## free pair of neutral lutetium and rhenium atoms, lowest electronic state found, relative to the separated-atom limit
scalar-relativistic CCSD(T) results
remark: not checked against measurements; lacks spin-orbit coupling, which matters here; less sure, as one determinant describes the pair poorly
E$_{int}$ at R = 2 Å: 0.113 eV
E$_{int}$ at R = 2.2 Å: -1.130 eV

## free pair of neutral hafnium and thallium atoms, lowest electronic state found, relative to the separated-atom limit
scalar-relativistic CCSD(T) results
remark: not checked against measurements; lacks spin-orbit coupling, which matters here; less sure, as one determinant describes the pair poorly
E$_{int}$ at R = 1.6 Å: 27.66 eV

## free pair of neutral lutetium and mercury atoms, lowest electronic state found, relative to the separated-atom limit
scalar-relativistic LDA results
remark: not checked against measurements
E$_{int}$ at R = 0.45 Å: 7516.6 eV
E$_{int}$ at R = 0.5 Å: 5288.7 eV
E$_{int}$ at R = 0.6 Å: 2680.0 eV
E$_{int}$ at R = 0.7 Å: 1468.0 eV
E$_{int}$ at R = 0.8 Å: 840.9 eV
E$_{int}$ at R = 0.9 Å: 497.7 eV